{"compound": "BaScZn2", "space_group": "P4/mmm", "system": "(110) facet, 7.5 Å slab", "method": "optB88-vdW", "remark": "doubtful: it includes the strain energy of another functional's geometry", "surface energy σ [J/m^2]": 1.0}
{"compound": "Hf2TiV2Se10", "space_group": "P-3m1", "system": "neutral titanium antisite on the hafnium site (Ti(Hf)), 45-atom cell, μi = μi(pure element)", "method": "HSE06+D3(BJ)", "remark": "doubtful: it includes the strain energy of another functional's geometry", "energy of formation [eV]": 0.9}
{"compound": "pyrite-type PbO2", "experimental value": "PbO2 (β, P42/mnm): optical gap = 1.7 eV", "method": "MS2", "calculated bandgap energy [eV]": 0.0}
{"compound": "rock-salt GaN", "space_group": "Fm-3m", "system": "chromium atom occupying a gallium lattice site (Cr(Ga)), 1 in every 27 substituted", "method": "PBEsol", "net spin magnetisation per cell [μ_B]": 3, "largest local magnetic moment (spin contribution) [μ_B]": 2.559}
{"compound": "LaTaN2O", "space_group": "Pbcm", "system": "(010) facet, 8.4 Å slab", "method": "vdW-DF", "electron affinity (EA) [eV]": 3.2}
{"compound": "Hf2Zr3TiFeSe2", "space_group": "Cm", "method": "PBEsol", "mean atomic volume [Å³/atom]": 18}
{"compound": "Ca2MnBiO6", "space_group": "C2/m", "system": "(010) facet, 11.1 Å slab", "method": "PBEsol", "remark": "not the ground state", "magnetic moment [μB/atom]": 0.2}
{"compound": "SrZn2As2", "system": "(100) surface slab, ~8 Å thick, indexed on the ordered crystal's axes, outermost As replaced by Bi", "method": "LDA", "calculated bandgap energy [eV]": 0.0}
{"compound": "Ba2YB2O6Cl", "space_group": "P2_1/m", "system": "neutral barium-site vacancy (V(Ba)) (15-fold site), supercell of 48 atoms", "method": "PBEsol", "net spin magnetisation per cell [μ_B]": 0.005, "largest local magnetic moment (spin contribution) [μ_B]": 0.213}
{"compound": "CaHfO3", "space_group": "R-3", "system": "(11-20) facet, 8.3 Å slab", "method": "HISS", "remark": "doubtful: it includes the strain energy of another functional's geometry", "surface energy σ [J/m^2]": 1.4}
{"compound": "LaAu2GaSi", "space_group": "P4/nmm", "system": "(100) facet, 10.8 Å slab", "method": "r2SCAN+D3(BJ)", "calculated bandgap energy [eV]": 0.0}
{"compound": "Ti4C3Bi", "space_group": "R-3m", "system": "(11-20) facet, 4.7 Å slab", "method": "r2SCAN+SOC", "surface energy σ [J/m^2]": 2.4}
{"compound": "RbLiH2Br4", "space_group": "I222", "method": "TASK", "remark": "doubtful", "average electron effective mass [m_e]": 2.35}
{"compound": "Nb2VCr", "space_group": "Cmmm", "method": "PBEsol", "B0 [GPa]": 201}
{"compound": "Ta4AlSi", "space_group": "I422", "system": "(100) facet, 12.4 Å slab", "method": "r²SCAN", "average DOS within approximately ±0.2 eV of the Fermi level [states/eV per atom]": 0.679}
{"compound": "CsCu3S2", "space_group": "P-3m1", "system": "neutral copper antisite on the sulfur site (Cu(S)), 36-atom cell, μi = μi(pure element)", "method": "MACE-MPA-0+D3(BJ) (machine-learned potential)", "energy of formation [eV]": 4.2}
{"compound": "Zr2TiGeO8", "space_group": "Cmmm", "system": "P substituting for O (next to 1 Ge and 2 Zr), 1 in 32", "method": "DD-RSH-CAM", "calculated largest spacing between adjacent energy levels near the Fermi level [eV]": 2.304, "calculated HOMO-LUMO energy gap ΔEHL [eV]": 2.304, "net spin magnetisation per cell [μ_B]": 1, "largest local magnetic moment (spin contribution) [μ_B]": 0.425}
{"compound": "Ti4GaC2Se", "space_group": "P-6m2", "method": "PET-MAD-S 1.6 (machine-learned potential)", "mean atomic volume [Å³/atom]": 14}
{"compound": "IrCoPtAl", "space_group": "P4mm", "system": "(110) surface, 7.8 Å film", "method": "HISS", "calculated bandgap energy [eV]": 0.0}
{"compound": "Co2CuAl3", "space_group": "P4/mmm", "system": "(110) facet, 10.0 Å slab", "method": "PBEsol", "surface energy σ [J/m^2]": 2.0}
{"compound": "half-Heusler NbIrGe", "system": "neutral niobium-site vacancy (V(Nb)), supercell of 24 atoms", "method": "HSE06", "remark": "doubtful", "net spin magnetisation per cell [μ_B]": 0.250, "largest local magnetic moment (spin contribution) [μ_B]": 0.049}
{"compound": "Y4Co4Ga", "space_group": "C2/m", "system": "neutral yttrium-site vacancy (V(Y)) (14-fold site), 27-atom cell, μi = μi(pure element)", "method": "SevenNet-l3i5 (machine-learned potential)", "energy of formation [eV]": 2.4}
{"compound": "CaPd4Ga6", "space_group": "P-6m2", "method": "LDA", "average DOS within approximately ±0.4 eV of the Fermi level [states/eV per atom]": 0.346}
{"compound": "Zr6ZnBiSb", "space_group": "P-6", "method": "OFR2", "calculated bandgap energy [eV]": 0.0}
{"compound": "Fe4PtNi", "space_group": "Pmmm", "system": "(110) facet, 8.3 Å slab", "method": "PET-OMat-S (machine-learned potential)", "surface energy σ [J/m^2]": 1.9}
{"compound": "AgCrTiS4", "space_group": "I2_12_12_1", "system": "arsenic atom occupying a sulfur lattice site (As(S)) (next to 1 Ag, 2 Cr and 1 Ti), 1 in every 16 substituted", "method": "PBEsol+DMFT", "highest long-lived on-site d-electron moment in the paramagnetic (PM) phase [μ_B]": 3.054, "max. instantaneous d moment [μ_B]": 3.283}
{"compound": "FePt4PdP", "space_group": "P4/mmm", "system": "neutral platinum antisite on the palladium site (Pt(Pd)), 28-atom cell, μi = μi(pure element)", "method": "PET-OMat-S (machine-learned potential)", "remark": "not the ground state", "energy of formation [eV]": 0.0}
{"compound": "BaPd5Au7", "space_group": "Imm2", "system": "platinum atom occupying a palladium lattice site (Pt(Pd)) (next to 7 Au and 3 Pd), doped with 20% platinum", "method": "vdW-DF3-opt1", "average DOS within approximately ±0.4 eV of the Fermi level [states/eV per atom]": 0.519}
{"compound": "Ti6C5O", "space_group": "C2/m", "system": "(010) facet, 9.1 Å slab", "method": "HSE06", "average DOS within approximately ±0.2 eV of the Fermi level [states/eV per atom]": 0.330}
{"compound": "PuSb", "space_group": "Fm-3m", "system": "(001) surface, 12.3 Å film", "method": "optPBE-vdW", "magnetic moment [μB/atom]": 2.5}
{"compound": "Sc2Pd2Pb", "space_group": "P4/mbm", "system": "neutral lead-site vacancy (V(Pb)), supercell of 30 atoms", "method": "r²SCAN", "average DOS within approximately ±0.4 eV of the Fermi level [states/eV per atom]": 0.569}
{"compound": "GaAl4N5", "space_group": "Immm", "system": "(001) facet, 14.4 Å slab", "method": "HSE06", "IP [eV]": 5.2}